DFT results

Compound & Space group & Functional & Remark & Top optical phonon [cm⁻¹] \\
\hline
MgCdHg2S4 & I-42m & r²SCAN & without LO-TO splitting & 334 \\